Q: What does r²SCAN+rVV10 give for the band of the rock of CH3 bonded to Al and Rh (the lower in wavenumber of 2 such; one mode per cell) at the reacting site after the step AlMe3 → AlMe2* + Me* on bare Rh(111) (1.0 nm² cell) (remark: not checked against measurements; the product may have lower forms)?
A: The infrared intensity (per cell, field normal to the surface) is 1.6 km/mol.

Q: What does r²SCAN+rVV10 give for a surface O atom (bonded to 3 Al; accepting an H bond from N; 2.4 Å below the adsorbate-free surface's top heavy atom) beside reacted NH3 (turned into NH4 (with H from the slab, with no bond to the surface)) on α-Al2O3 with a hydroxylated (0001) facet carrying terminal OH at 5.1 nm⁻² and bridged OH at 5.1 nm⁻² (coverage 0.73 per nm²) (remark: other products may be lower)?
A: The shortest bond length O-Al is 1.75 Å, the longest bond length O-Al is 1.88 Å and the hydrogen-bond length from H to its acceptor (accepted from N) is 2.26 Å.

Task: estimate the r2SCAN result for InSb (F-43m) at a substitutional Be doping level of 9.0×10²⁰ cm⁻³ (In-site dopant fraction x = 6.25%) (periodic array of neutral dopants, at the undoped r2SCAN+rVV10 lattice, no spin-orbit coupling) (remark: the same calculation in HSE06 missed its lab check).
Answer: rise of the absorption edge (undoped host with as many holes in rigid bands) 0.615 eV, optical effective mass (undoped host with as many holes in rigid bands) 0.400 m_e and unscreened plasma energy (undoped host with as many holes in rigid bands) 1.76 eV

Task: estimate the rev-vdW-DF2 result for SiHCl2 adsorbed on Ni/Si-terminated NiSi(111) precovered with 2.6 PF3 per nm² (1.16 nm² cell) (remark: this method missed its lab check on clean surfaces).
Answer: formation energy (against HCl(g), SiH4(g) and H2(g)) -2.51 eV and change in adsorption energy from the clean surface (positive if weaker) 0.15 eV

Q: What does RPBE//rev-vdW-DF2 give for cleavage of iodine from surface-bound Al(CH2CHCH2)I2, with Al(CH2CHCH2)I and I both staying adsorbed, on NiAl(100) terminated by aluminum?
A: The activation barrier from the adsorbed reactant is 0.11 eV and the energy of the transition state relative to the gas-phase reactant is -2.11 eV.

Q: What does LDA give for SnSSe (S-Sn-Se upward) on ZrSe2, AbC CaB stacked heterobilayer (sites lettered from the bottom, anions in capitals, strained to a common lattice) (remark: not checked against measurements; rough, as the gap is nearly or fully closed)?
A: The energy relative to AbC AbC stacking is 100.24 meV per unit cell, the interlayer spacing between the facing atomic planes is 3.513 Å and the electrostatic potential step (vacuum above minus below) is 311.5 mV.

Task: estimate the r²SCAN on HSE06 geometries result for Al on Ge's site next to Al on Ge's site in rutile GeO2 (P42/mnm) (charge -1, spin 1/2, about Cs symmetry, nucleus: Al with 6 O at 1.84 to 1.97 Å, part of the defect, 1.97 Å from the atom with the most spin) (remark: the isotropic part lacks core polarization).
Answer: isotropic ²⁷Al hyperfine coupling a -13.8 MHz and axial ²⁷Al hyperfine coupling b (A∥ = a + 2b) 0.54 MHz

Task: estimate the ωB97M-V/SMD//B3LYP-D4 result for hydrolysis of the Hf-O bond of Hf(OH)3-OSi(OH)3 under acidic conditions with H3O⁺ in aqueous solution (cluster model of a silicate of Hf) (3 further explicit waters, etchant at 1 mol/L, hydrolysis) (remark: this method missed its lab check; includes the metal's uptake of water; the metal may hold too few waters; forms with a further bridge, which can be much lower, were left out).
Answer: Gibbs energy of the transition state relative to the separated reactants (Hf-O breaks, 25 °C) -11.6 kJ/mol